First-principles data

We ran r2SCAN+rVV10 on SrGd2O4(001) on top of GaAs(110) and found that its interface separation energy is 0.758 J/m^2, its minimum interfacial distance is 1.89 angstrom and its interface dipole potential is -1.58 eV.

We ran r2SCAN+rVV10 with HSE06 band edges on Pnma SrGd2O4(001) on Fd-3m Ge(111) (remark: 4f levels left out) and found that its barrier height for holes going from SrGd2O4 to Ge is -2.88 eV and its barrier height for electrons going from Ge to SrGd2O4 is 1.54 eV.

When Ni2Ge(001) on top of Cu2GeTe3(010), fit 2 is calculated with r2SCAN+rVV10, the interface separation energy is 1.76 J/m^2, the minimum interfacial distance is 2.43 angstrom and the contact potential difference Φ(Ni2Ge) − Φ(Cu2GeTe3) is 0.0393 eV.

We ran r2SCAN+rVV10 on hexagonal GaN(11-20) on top of KF(100) and found that its interface separation energy is 0.901 J/m^2, its minimum interfacial distance is 2.05 angstrom and its interface dipole potential is 3.27 eV.

When 1L-HfSeS/1L-W0.25Mo0.75Te2 is calculated with HSE06 with r2SCAN's spin-orbit shift, the calculated Eg(Mo0.75W0.25Te2) is 1.33 eV and the calculated Eg(HfSeS) is 1.41 eV.

We ran r2SCAN+rVV10 on In(101) on top of Al2O3(11−20) (corundum structure) (remark: this method failed a lab check: a work of adhesion's change between two substrates) and found that its work of interfacial separation per unit area is 0.560 J/m^2, its W_adh (upper limit 2 × metal surface energy) is 0.557 J/m^2 and its equilibrium wetting angle θeq is 85.5 degrees. Experiment gives In on Al2O3 a work of adhesion of 0.245 J/m² (liquid metal, sessile drop).

We ran r2SCAN+rVV10 on P-6m2 MoP(10-10) on I41/amd ThSiO4(110) (remark: this method failed a lab check: work of separation) and found that its interface separation energy is 0.605 J/m^2.

When orthorhombic CsPbBr3(010) covered by Li2S(110) is calculated with r2SCAN+rVV10 with HSE06 band edges, the barrier height for holes going from Li2S to CsPbBr3 is -0.712 eV and the barrier height for electrons going from CsPbBr3 to Li2S is 1.95 eV.

When the junction between LaScO3 and SrHfO3, coherently strained to (001)-oriented KTaO3 is calculated with a dielectric-dependent hybrid + SOC (remark: this method failed a lab check: barrier for electrons), the barrier height for electrons going from LaScO3 to SrHfO3 is -0.376 eV.

We ran r2SCAN+rVV10 with HSE06 band edges on SnO2(101) covered by NbO2(100) and found that its barrier height for holes going from NbO2 to SnO2 is 2.54 eV and its barrier height for electrons going from SnO2 to NbO2 is 1.21 eV.

We ran r2SCAN+rVV10 with HSE06 band edges on a CoSi2(111) contact to monolayer PdSe2 (remark: the sheet didn't stay whole; this method failed a lab check: a barrier's change between two contacts, against spectra) and found that its Schottky barrier to the conduction band is 0.973 eV and its Schottky barrier to the valence band is 1.27 eV.

When Si(110) covered by ZnP2(001), fit 2 is calculated with r2SCAN+rVV10 with HSE06 band edges, the barrier height for holes going from ZnP2 to Si is -0.684 eV and the barrier height for electrons going from Si to ZnP2 is 0.325 eV.

When SrMoO4(001) covered by hexagonal MoS2(0001), fit 2 is calculated with r2SCAN+rVV10 with HSE06 band edges, the barrier height for holes going from MoS2 to SrMoO4 is 2.46 eV and the barrier height for electrons going from SrMoO4 to MoS2 is -1.27 eV.

When δ-NbN(100) on top of ScPdSb(100) is calculated with r2SCAN+rVV10 (remark: this method failed a lab check: work of separation), the interface separation energy is 1.50 J/m^2.

When Al(110) on top of Te3SeO8(001) is calculated with r2SCAN+rVV10 (remark: this method failed a lab check: work of separation), the interface separation energy is 0.671 J/m^2.

We ran r2SCAN+rVV10 on Ag(100) on top of RbF(100) (remark: this method failed a lab check: work of separation) and found that its interface separation energy is 0.334 J/m^2.

When ZrGeTe4(010) on top of Na2PtO2(001) is calculated with r2SCAN+rVV10, the interface separation energy is 0.281 J/m^2, the minimum interfacial distance is 3.01 angstrom and the interface dipole potential is 1.35 eV.

We ran r2SCAN+rVV10 with HSE06 band edges on the Au(111)/ZnSnSb2(110) contact (remark: this method failed a lab check: a barrier's change between two metals on one substrate) and found that its Schottky barrier to the conduction band is 0.232 eV and its Schottky barrier to the valence band is 0.130 eV.

We ran r2SCAN+rVV10 on CuInO2(01-12) on top of Mg2SiO4(100) and found that its interface separation energy is 1.29 J/m^2, its minimum interfacial distance is 1.91 angstrom and its interface dipole potential is 1.21 eV.

We ran r2SCAN+rVV10 on I4/mmm TiH2(101) on P-1 HfZrO4(110) [baddeleyite (110)] and found that its minimum interfacial distance is 2.00 angstrom and its interface dipole potential is 1.12 eV.

When the Cu/W interface is calculated with r²SCAN, the interfacial energy is 1.34 J/m^2 and the ideal work of adhesion is 3.78 J/m^2.

When Ru2Si on top of CdZnTe2(110) is calculated with r²SCAN, the interface energy is 1.36 J/m^2.

We ran r²SCAN on Al2O3 with a MgPb overlayer (remark: a learned potential made the glass) and found that its work function of the separated electrode is 3.53 eV and its unrelaxed interfacial separation energy per unit area is 1.23 J/m^2.

When PtSi(101) on top of hexagonal Co(10-10) is calculated with r2SCAN+rVV10, the interface separation energy is 3.95 J/m^2, the minimum interfacial distance is 2.21 angstrom and the contact potential difference Φ(PtSi) − Φ(Co) is 0.252 eV.